formula & symmetry & system & functional & remark & ΔEf [eV] \\
\hline
monoclinic Al₆PAs₃Sb₂ & #6 & neutral Li interstitial, 24-atom simulation cell, with respect to the elemental phases & LDA & doubtful: it includes the strain energy of another functional's geometry & 0.00 \\
rhombohedral HgZn₄S₂Te₃ & #160 & neutral Te-on-Hg antisite defect, 40-atom simulation cell, with respect to the elemental phases & rMS-RPBEl & doubtful: it includes the strain energy of another functional's geometry & 2.01 \\
rhombohedral tantalum titanium carbide Ta₃Ti₂C₅ & #166 & neutral Ta-on-Ti antisite defect, 40-atom simulation cell, with respect to the elemental phases & PBEsol & - & 0.30 \\
cubic niobium osmium antimonide NbOsSb & #216 & neutral Os self-interstitial, 24-atom simulation cell, with respect to the elemental phases & MS1 & doubtful & 3.31 \\
CrB-type NiB & - & neutral He interstitial, B-rich case, periodic cell with 24 atoms & r2SCAN & - & 6.03 \\
tetragonal intermetallic TaW₂Mo & #99 & neutral Mo vacancy defect, 32-atom simulation cell, with respect to the elemental phases & r2SCAN & - & 4.09 \\
orthorhombic ordered PbSe₀.₅Te₀.₅ & #25 & neutral Te self-interstitial, 32-atom simulation cell, with respect to the elemental phases & r2SCAN+SOC & doubtful: it includes the strain energy of another functional's geometry & 1.42 \\
trigonal ordered PtS₀.₈Se₁.₂ & #164 & neutral Se-on-Pt antisite defect (site 1 of 3), 45-atom simulation cell, with respect to the elemental phases & PET-MAD-S 1.6+D3(BJ) (machine-learned potential) & - & 2.03 \\